Computed values

We ran r2SCAN-D4/SMD//B3LYP-D4 on the aqueous cleavage of the Si-N bond of Si(NH2)3-NHSiH3 (a cluster model of silicon nitride) by H2PO4⁻ (3 further explicit waters, etchant at 1 mol/L, associative path) (remark: this method missed its lab check) and found that its Gibbs free energy of the reactant complex relative to the separated reactants at 25 °C is 0.4 kJ mol⁻¹, its Gibbs free energy of the first transition state (Si-O bond formation) relative to the separated reactants at 25 °C is 25.6 kJ mol⁻¹, its free-energy difference at 25 °C (first intermediate, an adduct, minus separated reactants) is -24.8 kJ mol⁻¹, its Gibbs energy ΔG of transition state 2 (transfer of hydrogen) relative to the infinitely separated reactants at 25 °C is -19.6 kJ mol⁻¹, its Gibbs free energy change from the separated reactants to the second intermediate, an adduct, at 25 °C is -19.1 kJ mol⁻¹ and its free energy of the third transition state (Si-N bond breaking) with respect to the isolated reactants at 25 °C is -1.0 kJ mol⁻¹. We ran B2GP-PLYP-D3(BJ)//ωB97X-D3(BJ) on the electron-induced dipolar dissociation of gaseous Zn(SiCl3)Cl into Cl⁻ and Zn(SiCl3)⁺ (remark: not checked against measurements) and found that its Eth (thermochemical, 0 K) is 8.12 eV. When an In atom (bonded to 6 O; 3.29 Å from the defect) at interstitial H (charge -1; as H on metal; nearest metals Ga at 1.7 Å, Zn at 1.7 Å, Ga at 3.0 Å, In at 3.3 Å and Ga at 3.4 Å) in InGaZnO4 with an amorphous structure is calculated with HSE06 on r2SCAN geometries (remark: such values missed their lab check, which had only other elements; a learned potential made the glass; the structure isn't a minimum in HSE06; usually not the lowest form at this charge), the indium-115 quadrupolar coupling C_Q is 129 MHz. We ran PBEsol ΔSCF on HSE06 geometries on an O atom (bonded to 1 H at 0.97 Å, 1 Si at 1.65 Å and 1 In at 2.30 Å; bonded to the added H; 1.0 Å into the amorphous SiO2 from the interface) at interstitial H (charge +1; 1.8 Å into the amorphous SiO2 from the interface) in a stack of SiO2 on InGaZnO4 (both amorphous) (remark: atoms' shifts narrowly missed their lab check; one small model of the interface; includes a wider rearrangement of the stack) and found that its change in the same atom's O 1s binding energy on introducing the defect is 2.92 eV, its initial-state O 1s binding energy shift relative to the same atom in the defect-free structure is 2.24 eV and its final-state contribution to the O 1s core-level shift relative to the same atom without the defect is 0.68 eV. We ran r2SCAN ΔSCF on r2SCAN+rVV10 geometries on a surface O atom (bonded to 2 Hf, and to Hf of the adsorbate; 0.2 Å below the adsorbate-free surface's top heavy atom) beside the adsorbed product of the step O-Hf(NEtMe)3* + H2O → O-Hf(NEtMe)2(OH)* + HNEtMe (earlier: Hf(NEtMe)4 binds at O-H and loses NEtMe as HNEtMe) on hydroxylated monoclinic HfO2(001), with 7.6 bridging OH per nm² (coverage 0.95 per nm²) (remark: its lab check passed, but had no case like this; the product may have lower forms) and found that its O 1s core ionization energy (relative to the vacuum level of the surface with no adsorbate, calibrated using one experimental peak) is 535.26 eV, its XPS chemical shift of O 1s from the substrate component is -0.04 eV, its initial-state contribution to the O 1s core-level shift relative to the substrate peak is -0.12 eV and its final-state contribution to the O 1s core-level shift relative to the substrate peak is 0.08 eV. We ran RPBE//rev-vdW-DF2 on the reaction H2* + Br* → HBr* + H* on Al/Sc-terminated Al3Sc(111) and found that its ΔE‡ from the separately adsorbed reactants is 1.27 eV. When the reaction Si-N + H2O → Si-OH + H-N of one molecule with one Si-N bond in silicon-rich hydrogenated amorphous silicon nitride (SiN:H) with 13% H (modelled as Si52N56H16) (at one 1.75 Å bond picked as typical, with the attacked Si bonded to 1 H and 3 N, and the leaving N to 3 Si at angles of 108° and 125° to the bond) is calculated with rev-vdW-DF2 on r2SCAN+rVV10 geometries (remark: barely checked against measurements; the glass is a bond-switching model; other bonds change too; probably about 0.2 eV too low, to judge by coupled cluster on molecules; the attacked bond doesn't fully break), the transition-state energy above the molecule's lowest state beside the bond is 1.80 eV. When C interstitial at the (0001) I2 stacking fault in ruthenium (P6_3/mmc) is calculated with PBEsol on r2SCAN geometries (remark: not checked against measurements), the segregation energy at the lowest-energy site in the fault (negative = bound) is -1.660 eV. When the cell's unreacted O-H bonds (5, held in place) around the step O-H* + Si(nPr)Cl3 → O-Si(nPr)Cl2* + HCl on hydroxylated α-cristobalite SiO2(101) (single silanols, 4.9 OH/nm²) (1.6 nm² cell) is calculated with PBEsol Born charges (remark: not checked against measurements; rough, from few k-points), the ΣI_IR of their stretches (before the step, E ∥ surface normal) is 34 km/mol. When an O atom (bonded to 4 Ga; 2.97 Å from the defect) at an O vacancy (charge +2; the missing O was bonded to 3 Ga; nearest metals Ga at 2.3 Å, Ga at 2.4 Å, Ga at 2.7 Å, Ga at 3.0 Å and Ga at 3.3 Å) in Ga2O3 with an amorphous structure is calculated with LAK on r2SCAN geometries (remark: such values missed their lab check; a learned potential made the glass; the sign means little, as η is near 1), the oxygen-17 quadrupolar coupling C_Q is 3.66 MHz. We ran r2SCAN+rVV10 with HSE06 band edges on fluorine in an interstitial position in GeAsSe (Pnna) (remark: a lower state may be missing) and found that its (-/+) level relative to the valence band maximum is 1.06 eV and its (-/+) level's depth below the conduction band minimum is 1.21 eV. When tungsten disilicide (I4/mmm) (C11b structure, under a constant hydrostatic tension of 2 GPa, in shear on (110) along [1-11], other stresses relaxed, stress and strain counted from the hydrostatic state) is calculated with r²SCAN, the W-Si bond length (most elongated bond of this type) under a shear strain of 0% is 2.617 Å, the W-Si bond length (most elongated bond of this type) under a shear strain of 1.4% is 2.629 Å, the W-Si bond length (most elongated bond of this type) under a shear strain of 3.5% is 2.649 Å, the W-Si bond length (most elongated bond of this type) under a shear strain of 7% is 2.685 Å, the W-Si bond length (most elongated bond of this type) under a shear strain of 10.5% is 2.728 Å and the W-Si bond length (most elongated bond of this type) under a shear strain of 14% is 2.778 Å. When Nb2C (Pnma) (r2SCAN structure, axes b < c < a) is calculated with LAK + Boltzmann transport with a constant relaxation time (remark: the same calculation in r2SCAN missed its lab check on Hall coefficients for a constant mean free path), the ordinary low-field Hall coefficient RH for B ∥ a at 295 K (negative for electrons) is -11.0 ×10⁻¹⁰ m³/C, the low-field Hall coefficient R0 for H ∥ b at T = 295 K is -46.5 ×10⁻¹⁰ m³/C, the low-field ordinary Hall coefficient RH at 295 K for B ∥ c is -18.5 ×10⁻¹⁰ m³/C and the orientationally averaged weak-field ordinary Hall coefficient at 295 K is -25.4 ×10⁻¹⁰ m³/C. When the gas-phase ion-pair formation e⁻ + RuBr2 → RuBr⁺ + Br⁻ + e⁻ is calculated with PBE0-D3(BJ)//ωB97X-D3(BJ) (remark: not checked against measurements), the Eth (thermochemical, 0 K) is 8.18 eV. When Si in place of C close to the boundary between the SiO2 film and the 4H-SiC(11-20) substrate (0.3 Å into the 4H-SiC from interface 2, at a site bonded to 1 O + 3 Si) is calculated with TASK (remark: one site in one model; the same calculation in HSE06 missed its lab check), the thermodynamic transition level ε(+1/0) relative to the 4H-SiC valence band maximum is 1.00 eV. We ran LDA on monoclinic (P21/c) Hf0.5Zr0.5O2 with La on 6.25% and Sc on 6.25% of cation sites and compensating vacancies on 3.12% of O sites (stress-free, one quasi-random Hf14Zr14La2Sc2O62 cell) (remark: not checked against measurements) and found that its tr(ε∞)/3 is 5.06.